Computed values

Formula, Space group, Functional, Result
GaMn, "R-3m, #166", r2SCAN, density 7.10 g/cm³; energy above competing phases 67 meV/atom; cohesive energy 3.20 eV/atom; states at Fermi level 0.54 per eV per atom
Sr3Ni7N4, Immm, "PBEsol+DMFT at 600 K with a fixed double counting, paramagnetic", "electronic heat capacity coefficient γ by DMFT, per formula unit 77.1 mJ/(mol K²)"
Ir2Ge3, "R-3c, #167", r2SCAN, density 11.11 g/cm³; energy above competing phases 79 meV/atom; cohesive energy 5.42 eV/atom; states at Fermi level 0.61 per eV per atom
TlNaS3, "Cmc21, #36", r2SCAN+rVV10, density 4.57 g/cm³; energy above competing phases 31 meV/atom; cohesive energy 3.06 eV/atom